DFT results

crystal  symmetry  method  result
PtRhCr2  #123  DFT-PBE  crystal density 12.14 g cm⁻³; E_compound − E_competing phases -10 meV atom⁻¹; cohesive energy Ec 5.10 eV/atom; DOS(EF) 1.04 per eV per atom
AlCuLi4Ge2  #122  DFT-PBE  calculated bandgap energy 0.00 eV
ZrPt2F8  #97  DFT-r2SCAN  magnetic moment 0.00 Bohr magnetons per atom
CrMnNaO4  #62  r2SCAN+U  cell volume per atom 9.7 A^3/atom